At the N12 level, SnGeSiO6 (P312) (-4.5% biaxial strain in the (0001) plane) shows an average high-frequency dielectric constant of 3.764, a mean long-wavelength refractive index of 1.940 and a linear birefringence (e-ray index minus o-ray index) of 0.026. At the PET-OMat-S (machine-learned potential) level, Ti2AlSiGe (Imm2) shows a bulk modulus B of 125 GPa. At the SOGGA level, CaMgZn2Al (No. 119) (under biaxial strain of +0.75% in the (001) plane) shows a lowest zone-center optical phonon frequency (negative if imaginary) of 106.6 cm⁻¹. According to r2SCAN+D3(BJ), Hf5C (No. 166) has a lowest zone-center optical phonon frequency (negative if imaginary) of 40.07 cm⁻¹. According to HISS, ordered PbS0.2Se0.4Te0.4 (No. 160) has a computed band-gap energy of 1.01 eV. According to DFT-HSE06, ordered Mg0.2Cd0.8S0.2Se0.8 (No. 160) has a m_e* of 0.14 mₑ. In the lab, Si (fcc, Fd-3m) shows a thermal conductivity of 148 W/(m K) (298 K). According to DFT-PBEsol, Si (C2/m) has a lowest zone-center optical phonon frequency (negative if imaginary) of 71.03 cm⁻¹, an average lattice thermal conductivity at 300 K of 47.51 W/mK and a direction-averaged lattice contribution to the thermal conductivity at 300 K with every element isotopically pure of 48.95 W/mK. At the HISS level, CuYGe (P63mc) shows a lowest zone-center optical phonon frequency (negative if imaginary) of 47.08 cm⁻¹.